Task: estimate the PBEsol ΔSCF on r²SCAN+rVV10 geometries result for a C atom (in a molecule with no bond to the surface; bonded to 2 H, C and P) of intact adsorbed BuPO3H2 on amorphous SiO2 with 4.1 Si-CH3 groups/nm² (coverage 0.69 × 10¹⁴ cm⁻²) (remark: its lab check passed, but had no case like this; one small patch, and a learned potential made the glass).
Answer: C 1s binding energy (referenced to the vacuum level of the adsorbate-free surface, calibrated to one measured line) 289.78 eV

Q: What does r²SCAN ΔSCF on r²SCAN+rVV10 geometries give for a C atom (bonded to 2 C and S) of intact adsorbed PhSH on bare, unpassivated (100) TiN (coverage 0.86 × 10¹⁴ cm⁻²) (remark: its lab check passed, but had no case like this)?
A: The C 1s binding energy (referenced to the Fermi level, calibrated to one measured line) is 285.72 eV.

Q: What does PBEsol ΔSCF on r²SCAN+rVV10 geometries give for a C atom (bonded to 3 H and C) of intact adsorbed MeCHO on am-Al2O3 with a surface OH concentration of 7.2 per nm² (coverage 0.90 × 10¹⁴ cm⁻²) (remark: one small patch, and a learned potential made the glass; the surface is metastable, as it has a lower form; at best metastable, as a reacted form is lower; less sure, as electrons probably drifted into a level that the hole pulls down)?
A: The C 1s binding energy (referenced to the vacuum level of the adsorbate-free surface, calibrated to one measured line) is 291.42 eV.

Q: What does PBEsol ΔSCF on r²SCAN+rVV10 geometries give for a C atom (bonded to 3 H and Si; one of 3 alike) of intact adsorbed SiMe3(OMe) on am-HfO2 with a surface OH concentration of 6.7 per nm² (coverage 0.84 × 10¹⁴ cm⁻²) (remark: its lab check passed, but had no case like this; one small patch, and a learned potential made the glass)?
A: The C 1s binding energy (referenced to the vacuum level of the adsorbate-free surface, calibrated to one measured line) is 288.96 eV.

Q: What does PBEsol ΔSCF on r²SCAN+rVV10 geometries give for a C atom (bonded to 3 H and C; 0.9 Å above the adsorbate-free surface's top heavy atom) of intact adsorbed Si(OEt)4 on bare a-InGaZnO4 (coverage 0.86 × 10¹⁴ cm⁻²) (remark: its lab check passed, but had no case like this; one small patch, and a learned potential made the glass; at best metastable, as a reacted form is lower)?
A: The C 1s binding energy (referenced to the vacuum level of the adsorbate-free surface, calibrated to one measured line) is 290.63 eV.

Task: estimate the r²SCAN ΔSCF on r²SCAN+rVV10 geometries result for a C atom (bonded to 3 H and O) of intact adsorbed MeOH on hydroxylated wurtzite ZnO(0001), with 5.6 bridging OH per nm² (coverage 0.92 per nm²) (remark: the slab has an unscreened polarization field; the slab's own field lowers the top's lines by roughly 0.2 eV against the substrate's; a bond of the surface opens).
Answer: C 1s binding energy (referenced to the vacuum level of the adsorbate-free surface, calibrated to one measured line) 290.26 eV

Task: estimate the PBEsol ΔSCF on r²SCAN+rVV10 geometries result for a C atom (bonded to 3 H and O) of intact adsorbed MeOH on (2×2)-O_hcp/Ru(0001) at θ_O = 0.25 (coverage 0.99 × 10¹⁴ cm⁻²).
Answer: C 1s binding energy (referenced to the Fermi level, calibrated to one measured line) 286.16 eV

Q: What does r²SCAN ΔSCF on r²SCAN+rVV10 geometries give for a C atom (bonded to 2 H, C and S) of intact adsorbed EtSH on bare Co(0001) slab (coverage 1.19 × 10¹⁴ cm⁻²) (remark: its lab check passed, but had no case like this; at best metastable, as a reacted form is lower)?
A: The C 1s binding energy (referenced to the Fermi level, calibrated to one measured line) is 285.15 eV.

Q: What does r²SCAN ΔSCF on r²SCAN+rVV10 geometries give for a C atom (in C2H4O2; bonded to 2 O and C, and to Ge of the surface) of reacted acetic acid (inserted into a surface Ge-Si bond) on OH/H-terminated Si0.5Ge0.5(100) (OH on Si and H on Ge of each dimer, alternating sides along the row) (coverage 0.82 × 10¹⁴ cm⁻²) (remark: one random arrangement of the alloy; other products may be lower)?
A: The C 1s binding energy (referenced to the vacuum level of the adsorbate-free surface, calibrated to one measured line) is 291.77 eV.

Task: estimate the RPBE ΔSCF on r²SCAN+rVV10 geometries result for a C atom (in C6H15O3Si; bonded to 3 H and C; 5.3 Å above the adsorbate-free surface's top heavy atom; one of 2 alike) of reacted Si(OEt)4 (split into C6H15O3Si (on Ir and O) and C2H5O (on Ir)) on Ir(111) surface with a 1/4 ML (2×2) oxygen overlayer in fcc hollow sites (coverage 0.98 × 10¹⁴ cm⁻²) (remark: its lab check passed, but had no case like this; other products may be lower; the hole is probably overscreened in this small cell; a charge-transfer final state, so the main line may lie higher).
Answer: C 1s binding energy (referenced to the Fermi level, calibrated to one measured line) 285.30 eV

Q: What does RPBE ΔSCF on r²SCAN+rVV10 geometries give for a C atom (bonded to H, O and C) of gaseous butanal (isolated molecule)?
A: The C 1s binding energy (referenced to the vacuum level, calibrated to one measured line) is 293.44 eV and the C 1s BE shift from C with 4 bonded H neighbors in CH4 vapor is 2.60 eV.

Q: What does r²SCAN ΔSCF on r²SCAN+rVV10 geometries give for a C atom (bonded to 2 O and C, and to N of the surface) of intact adsorbed acetic acid on bare cubic TaN(100), distorted (coverage 0.65 per nm²) (remark: its lab check passed, but had no case like this; the thin slab distorts; the surface is metastable, as it has a lower form; the slab is probably too thin, so it may be 0.4 eV off; at best metastable, as a reacted form is lower)?
A: The C 1s binding energy (referenced to the Fermi level, calibrated to one measured line) is 288.94 eV.

Task: estimate the r²SCAN ΔSCF on r²SCAN+rVV10 geometries result for a C atom (bonded to H, C and N, and to Ru of the surface; one of 2 alike) of intact adsorbed pyrrole on bare, unpassivated (110) RuAl (coverage 1.00 × 10¹⁴ cm⁻²) (remark: its lab check passed, but had no case like this).
Answer: C 1s binding energy (referenced to the Fermi level, calibrated to one measured line) 284.90 eV

Task: estimate the PBEsol ΔSCF on r²SCAN+rVV10 geometries result for a C atom (in CH3; bonded to 3 H, and to 3 Rh of the surface) of reacted GaMe3 (split into CH3Ga (on Rh) and 2 × CH3 (on Rh)) on bare Rh(111) slab (coverage 1.01 × 10¹⁴ cm⁻²) (remark: its lab check passed, but had no case like this; other products may be lower).
Answer: C 1s binding energy (referenced to the Fermi level, calibrated to one measured line) 284.20 eV

Q: What does r²SCAN ΔSCF on r²SCAN+rVV10 geometries give for a C atom (bonded to 2 O and C, and to Si of the surface) of intact adsorbed CF3COOH on bare NiSi(010), in the setting Pnma, whose b is the shortest axis (coverage 0.89 per nm²) (remark: its lab check passed, but had no case like this; the thin slab distorts; the surface is metastable, as it has a lower form; at best metastable, as a reacted form is lower)?
A: The C 1s binding energy (referenced to the Fermi level, calibrated to one measured line) is 287.30 eV.

Q: What does PBEsol ΔSCF on r²SCAN+rVV10 geometries give for a C atom (bonded to 3 H and Si; one of 4 alike) of intact adsorbed SiMe3(NHSiMe3) on bare Mo(110) slab (coverage 0.89 × 10¹⁴ cm⁻²) (remark: its lab check passed, but had no case like this; the hole is probably overscreened in this small cell; a charge-transfer final state, so the main line may lie higher)?
A: The C 1s binding energy (referenced to the Fermi level, calibrated to one measured line) is 285.00 eV.